First-principles data

With HSE06, we obtain for Au2RhSc (1 0 0) in I4/mmm, tetragonal (5.8 Å film) (remark: doubtful: it includes the strain energy of another functional's geometry) a surface energy per unit area of 1.80 J m-2. With PBEsol, we obtain for the (110) surface of Mn3IrSi in P213 (8.8 Å film) (remark: doubtful) a near-Fermi-level density of states (DOS, window half-width ≈ 0.2 eV) of 0.929 states/eV per atom, a spin polarisation near the Fermi level of -1.17 % and a largest local spin magnetic moment μ_spin of 3.024 μB. Calculations on AlAs3Ga2In2Sb2 in Cm, monoclinic with r2SCAN yield a theoretical density of 5.229 g/cm³, a mean NN distance of 2.550 angstrom, a lattice parameter a of 34.93 angstrom, a lattice parameter b of 4.260 angstrom, a lattice parameter c of 7.396 angstrom and a conventional unit-cell parameter β of 93.81 degrees. With HSE06, we obtain for Bi4P4STe3 in Pm, monoclinic a near-Fermi-level density of states (DOS, window half-width ≈ 0.4 eV) of 0.078 states/eV per atom. With PBEsol, we obtain for Ru5ScV4 in P4/mmm, tetragonal a volume per atom of 13.7 Å³ per atom. With r²SCAN+rVV10, we obtain for a neutral Sr vacancy (site 2 of 2) in Sr3FeCu2O9 in P-3 (45-atom cell) a near-Fermi-level density of states (DOS, window half-width ≈ 0.4 eV) of 0.488 states/eV per atom, a spin polarisation near the Fermi level of -53.10 %, a total magnetization of the cell of 14.28 μB and a largest local spin magnetic moment μ_spin of 2.397 μB. With HSE06, we obtain for N2TiZr2 (0 1 0) in C2/m, monoclinic (6.9 Å film) (remark: doubtful: it includes the strain energy of another functional's geometry) a surface energy per unit area of 1.69 J m-2. With LDA, we obtain for a neutral Si vacancy in Zr3Co4Ge2Si2 in Immm (33-atom cell, from the pure elements) (remark: doubtful: it includes the strain energy of another functional's geometry) a formation enthalpy of 4.10 eV.